First-principles data

LiCaSn [P-6m2], r2SCAN structure / HSE06 + Boltzmann transport with a constant mean free path (remark: the same calculation in r2SCAN missed its lab check) / apparent carrier density from the size of the mean Hall coefficient at 295 K: 0.417 ×10²² cm⁻³ / Hall mobility at 295 K per nm of mean free path: 4.28 cm²/(V s)
Ge3Ni5 [C2/c, No. 15], r2SCAN structure, axes c < b < a / HSE06 + Boltzmann transport with a constant mean free path (remark: the same calculation in r2SCAN missed its lab check) / apparent carrier density from the size of the mean Hall coefficient at 295 K: 5.49 ×10²² cm⁻³ / Hall mobility at 295 K per nm of mean free path: 0.791 cm²/(V s)
Pd5B2 [C2/c], r2SCAN structure, axes b < c < a / HSE06 + Boltzmann transport with a constant mean free path (remark: the same calculation in r2SCAN missed its lab check) / apparent carrier density from the size of the mean Hall coefficient at 295 K: 6.14 ×10²² cm⁻³ / Hall mobility at 295 K per nm of mean free path: 0.670 cm²/(V s)
CdI2-type nickel ditelluride, r2SCAN structure / LAK + Boltzmann transport with a constant mean free path (remark: the same calculation in r2SCAN missed its lab check; without dispersion, so weakly bound layers or chains may lie too far apart) / apparent carrier density from the size of the mean Hall coefficient at 295 K: 1.85 ×10²² cm⁻³ / Hall mobility at 295 K per nm of mean free path: 2.16 cm²/(V s)
La3Ni4Si4 [Immm], r2SCAN structure, axes a < b < c / r2SCAN with spin–orbit coupling + Boltzmann transport with a constant mean free path (remark: the same calculation in r2SCAN missed its lab check) / apparent carrier density from the size of the mean Hall coefficient at 295 K: 3.84 ×10²² cm⁻³ / Hall mobility at 295 K per nm of mean free path: 1.01 cm²/(V s)
YPdAl [Pnma], r2SCAN structure, axes b < a < c / HSE06 + Boltzmann transport with a constant mean free path (remark: the same calculation in r2SCAN missed its lab check) / apparent carrier density from the size of the mean Hall coefficient at 295 K: 3.92 ×10²² cm⁻³ / Hall mobility at 295 K per nm of mean free path: 0.796 cm²/(V s)
MgGa2 [Pbam], r2SCAN structure, axes c < a < b / HSE06 + Boltzmann transport with a constant mean free path (remark: the same calculation in r2SCAN missed its lab check; so anisotropic that a polycrystal's value can lie far from the mean) / apparent carrier density from the size of the mean Hall coefficient at 295 K: 2.50 ×10²² cm⁻³ / Hall mobility at 295 K per nm of mean free path: 1.42 cm²/(V s)
Ru2Si [Pnma], r2SCAN structure, axes b < a < c / LAK + Boltzmann transport with a constant mean free path (remark: the same calculation in r2SCAN missed its lab check) / apparent carrier density from the size of the mean Hall coefficient at 295 K: 7.25 ×10²² cm⁻³ / Hall mobility at 295 K per nm of mean free path: 0.694 cm²/(V s)
Ga2LiRh [Fm-3m, No. 225], r2SCAN structure / HSE06 + Boltzmann transport with a constant mean free path (remark: the same calculation in r2SCAN missed its lab check) / apparent carrier density from the size of the mean Hall coefficient at 295 K: 9.83 ×10²² cm⁻³ / Hall mobility at 295 K per nm of mean free path: 0.773 cm²/(V s)
Cu9LaMg2 [P6_3/mmc, No. 194], r2SCAN structure / LAK + Boltzmann transport with a constant mean free path (remark: the same calculation in r2SCAN missed its lab check) / apparent carrier density from the size of the mean Hall coefficient at 295 K: 2.51 ×10²² cm⁻³ / Hall mobility at 295 K per nm of mean free path: 1.49 cm²/(V s)
L12 Rh3Zr, r2SCAN structure / HSE06 + Boltzmann transport with a constant mean free path (remark: the same calculation in r2SCAN missed its lab check) / apparent carrier density from the size of the mean Hall coefficient at 295 K: 4.60 ×10²² cm⁻³ / Hall mobility at 295 K per nm of mean free path: 1.69 cm²/(V s)
Ta2CrB2 [P4/mbm], r2SCAN structure / HSE06 + Boltzmann transport with a constant mean free path (remark: the same calculation in r2SCAN missed its lab check) / apparent carrier density from the size of the mean Hall coefficient at 295 K: 1.03 ×10²² cm⁻³ / Hall mobility at 295 K per nm of mean free path: 1.95 cm²/(V s)
Mn5Si3-type Zr5Si3 [P63/mcm], r2SCAN structure / LAK + Boltzmann transport with a constant mean free path (remark: the same calculation in r2SCAN missed its lab check) / apparent carrier density from the size of the mean Hall coefficient at 295 K: 12.5 ×10²² cm⁻³ / Hall mobility at 295 K per nm of mean free path: 0.191 cm²/(V s)
Bi2Ir2O7 [Fd-3m], r2SCAN structure / PBEsol + Boltzmann transport with a constant mean free path (remark: the same calculation in r2SCAN missed its lab check) / apparent carrier density from the size of the mean Hall coefficient at 295 K: 1.52 ×10²² cm⁻³ / Hall mobility at 295 K per nm of mean free path: 1.82 cm²/(V s)
BaGe3 [P6_3/mmc, No. 194], r2SCAN structure / HSE06 + Boltzmann transport with a constant mean free path (remark: the same calculation in r2SCAN missed its lab check; so anisotropic that a polycrystal's value can lie far from the mean) / apparent carrier density from the size of the mean Hall coefficient at 295 K: 0.606 ×10²² cm⁻³ / Hall mobility at 295 K per nm of mean free path: 5.79 cm²/(V s)
A15 Mo3Os, r2SCAN structure / LAK + Boltzmann transport with a constant mean free path (remark: the same calculation in r2SCAN missed its lab check; the mean Hall coefficient's sign depends on the scattering that is assumed) / apparent carrier density from the size of the mean Hall coefficient at 295 K: 27.8 ×10²² cm⁻³ / Hall mobility at 295 K per nm of mean free path: 0.265 cm²/(V s)
C2CoLu [Amm2, No. 38], r2SCAN structure, axes a < b < c / r2SCAN + Boltzmann transport with a constant mean free path (remark: this method missed its lab check; the bands' parts of the mean Hall coefficient nearly cancel, so unequal scattering could change even its sign; so anisotropic that a polycrystal's value can lie far from the mean) / apparent carrier density from the size of the mean Hall coefficient at 295 K: 6.29 ×10²² cm⁻³ / Hall mobility at 295 K per nm of mean free path: 0.470 cm²/(V s)
Ni2ZrSn [Fm-3m], r2SCAN structure / r2SCAN + Boltzmann transport with a constant mean free path (remark: this method missed its lab check) / apparent carrier density from the size of the mean Hall coefficient at 295 K: 1.91 ×10²² cm⁻³ / Hall mobility at 295 K per nm of mean free path: 2.39 cm²/(V s)
lanthanum tritelluride [Cmcm, No. 63], r2SCAN structure, axes a < c < b / r2SCAN + Boltzmann transport with a constant mean free path (remark: this method missed its lab check; without dispersion, so weakly bound layers or chains may lie too far apart; may not be converged; so anisotropic that a polycrystal's value can lie far from the mean; numerically unsure, as it hardly conducts in one direction) / apparent carrier density from the size of the mean Hall coefficient at 295 K: 1.65 ×10²² cm⁻³
vasilite (Pd16S7), r2SCAN structure / r2SCAN + Boltzmann transport with a constant mean free path (remark: this method missed its lab check; the bands' parts of the mean Hall coefficient nearly cancel, so unequal scattering could change even its sign) / apparent carrier density from the size of the mean Hall coefficient at 295 K: 2.51 ×10²² cm⁻³ / Hall mobility at 295 K per nm of mean free path: 0.916 cm²/(V s)
GeNiTa [Pnma, No. 62], r2SCAN structure, axes b < a < c / r2SCAN with spin–orbit coupling + Boltzmann transport with a constant mean free path (remark: the same calculation in r2SCAN missed its lab check) / apparent carrier density from the size of the mean Hall coefficient at 295 K: 2.56 ×10²² cm⁻³ / Hall mobility at 295 K per nm of mean free path: 1.24 cm²/(V s)
half-Heusler CuMgSb [F-43m, No. 216], r2SCAN structure / HSE06 + Boltzmann transport with a constant mean free path (remark: the same calculation in r2SCAN missed its lab check) / apparent carrier density from the size of the mean Hall coefficient at 295 K: 1.17 ×10²² cm⁻³ / Hall mobility at 295 K per nm of mean free path: 0.812 cm²/(V s)
nickel monophosphide [Pbca, No. 61], r2SCAN structure, axes a < c < b / HSE06 + Boltzmann transport with a constant mean free path (remark: the same calculation in r2SCAN missed its lab check; the mean Hall coefficient's sign depends on the scattering that is assumed) / apparent carrier density from the size of the mean Hall coefficient at 295 K: 3.28 ×10²² cm⁻³ / Hall mobility at 295 K per nm of mean free path: 0.589 cm²/(V s)
SSn3Zr5 [P6_3/mcm, No. 193], r2SCAN structure / r2SCAN + Boltzmann transport with a constant mean free path (remark: this method missed its lab check; the bands' parts of the mean Hall coefficient nearly cancel, so unequal scattering could change even its sign; so anisotropic that a polycrystal's value can lie far from the mean) / apparent carrier density from the size of the mean Hall coefficient at 295 K: 20.3 ×10²² cm⁻³ / Hall mobility at 295 K per nm of mean free path: 0.102 cm²/(V s)